Computed values

GaN, Si_Ga-Vac_Ga pair, charge -1, spin 1/2, about C1 symmetry, nucleus: Ga with 4 N at 1.94 to 1.96 Å, 4.74 Å from the atom with the most spin by HSE06 (remark: the isotropic part lacks core polarization) → ⁶⁹Ga principal hyperfine coupling constant (smallest in magnitude) 5.65 MHz, gallium-69 hyperfine parameter along the principal axis of second-strongest coupling 5.76 MHz, ⁶⁹Ga principal hyperfine coupling constant (largest in magnitude) 11.4 MHz
InGaZnO4 (space group P2/m, no. 10), Al_Zn-O_i pair, Ga and Zn ordered in rows, charge 0, spin 1/2, about C1 symmetry, nucleus: Ga with 4 O at 1.82 to 1.91 Å, 3.43 Å from the atom with the most spin by HSE06 (remark: this charge is never the stable one; the isotropic part lacks core polarization) → ⁶⁹Ga principal hyperfine coupling constant (smallest in magnitude) -34.4 MHz, gallium-69 hyperfine parameter along the principal axis of second-strongest coupling -44.1 MHz, ⁶⁹Ga principal hyperfine coupling constant (largest in magnitude) -44.6 MHz
β-Ga2O3 (space group C2/m), vacancy of Ga next to a vacancy of O, charge 0, spin 1/2, on the Ga site with 4 O at a mean 1.84 Å and the O site with 3 Ga at a mean 1.91 Å, about Cs symmetry, nucleus: Ga with 6 O at 1.91 to 2.14 Å, 1.98 Å from the atom with the most spin, mean of 2 alike by HSE06 (remark: the isotropic part lacks core polarization) → ⁶⁹Ga principal hyperfine coupling constant (smallest in magnitude) -84.0 MHz, gallium-69 hyperfine parameter along the principal axis of second-strongest coupling -85.0 MHz, ⁶⁹Ga principal hyperfine coupling constant (largest in magnitude) -86.9 MHz
diamond cubic Si (space group Fd-3m), Ga on Si's site next to a vacancy of Si, charge -1, spin 1, about C3v symmetry, nucleus: Ga with 3 Si at 2.39 Å, part of the defect, 3.73 Å from the atom with the most spin by HSE06 (remark: the isotropic part lacks core polarization) → ⁶⁹Ga principal hyperfine coupling constant (smallest in magnitude) -10.3 MHz, gallium-69 hyperfine parameter along the principal axis of second-strongest coupling -10.3 MHz, ⁶⁹Ga principal hyperfine coupling constant (largest in magnitude) -20.5 MHz
GaAs, point defect Vac_As, charge +2, spin 1/2, about C3v symmetry, nucleus: Ga with 4 As at 2.45 to 2.48 Å, 3.82 Å from the atom with the most spin, mean of 3 alike by HSE06 (remark: this charge is never the stable one; the isotropic part lacks core polarization) → ⁶⁹Ga principal hyperfine coupling constant (smallest in magnitude) 17.0 MHz, gallium-69 hyperfine parameter along the principal axis of second-strongest coupling 17.4 MHz, ⁶⁹Ga principal hyperfine coupling constant (largest in magnitude) 22.1 MHz
HfZrO4 (space group Pc), Ga on Hf's site, polar orthorhombic phase, Hf and Zr in alternate (001) planes, charge 0, spin 1/2, about C1 symmetry, nucleus: Ga with 6 O at 1.98 to 2.05 Å, part of the defect, 2.03 Å from the atom with the most spin by HSE06 (remark: a lower, rearranged state exists; the isotropic part lacks core polarization) → ⁶⁹Ga principal hyperfine coupling constant (smallest in magnitude) -75.3 MHz, gallium-69 hyperfine parameter along the principal axis of second-strongest coupling -77.0 MHz, ⁶⁹Ga principal hyperfine coupling constant (largest in magnitude) -78.6 MHz
alpha-quartz SiO2, C_Si-Ga_Si pair, charge 0, spin 1/2, about C1 symmetry, nucleus: Ga with 4 O at 1.77 to 1.95 Å, part of the defect, 3.55 Å from the atom with the most spin by HSE06 (remark: the isotropic part lacks core polarization) → ⁶⁹Ga principal hyperfine coupling constant (smallest in magnitude) -0.28 MHz, gallium-69 hyperfine parameter along the principal axis of second-strongest coupling -0.30 MHz, ⁶⁹Ga principal hyperfine coupling constant (largest in magnitude) 0.88 MHz